| Compound | Space group | Case | Method | Remark | Effective formation energy at low temperature (stoichiometric crystal) [eV] |
|---|---|---|---|---|---|
| CaSi | Cmcm | interstitial Si | RPBE + dilute-defect thermodynamics | not checked against measurements | 2.38 |
| Al3Zr | Pm-3m | Zr vacancy | RPBE + dilute-defect thermodynamics | not checked against measurements | 0.51 |
| TaSi2 | P6222 | interstitial Ta | RPBE + dilute-defect thermodynamics | not checked against measurements; may not be converged with the cell's size | 6.64 |
| orthorhombic Lu1 Si1 | #63 | Lu_Si defect | r2SCAN + dilute-defect thermodynamics | not checked against measurements | 4.59 |
| cubic Al1 Rh1 | #221 | V_Rh defect | RPBE + dilute-defect thermodynamics | not checked against measurements | 0.76 |
| CaSi2 | R-3m | Ca vacancy | PBEsol + dilute-defect thermodynamics | not checked against measurements | 0.98 |
| monoclinic Al8 Mo3 | #12 | Mo_Al defect, the 4i Al site whose nearest neighbor is Al at 2.68 Å, cell with β = 101° | RPBE + dilute-defect thermodynamics | not checked against measurements | 1.71 |
| Al2Ca | Fd-3m | Al on Ca's site | r2SCAN + dilute-defect thermodynamics | not checked against measurements | 1.36 |
| tetragonal Mo1 Si2 | #139 | V_Mo defect | RPBE + dilute-defect thermodynamics | not checked against measurements | 2.17 |
| orthorhombic Pd1 Si1 | #62 | Si_i defect, having pushed one Pd off its site | r2SCAN + dilute-defect thermodynamics | not checked against measurements | 2.50 |
| orthorhombic Ru2 Si1 | #62 | V_Ru defect, the 4c Ru site whose nearest neighbor is Si at 2.44 Å | r2SCAN + dilute-defect thermodynamics | not checked against measurements | 1.48 |
| TiSi2 | Cmcm | interstitial Si | r2SCAN + dilute-defect thermodynamics | not checked against measurements | 4.32 |